{"formula": "K1 P1 S4 Sn1", "sg": "P21", "xc": "r2SCAN meta-GGA", "shear modulus [GPa]": 9, "Young's modulus [GPa]": 22}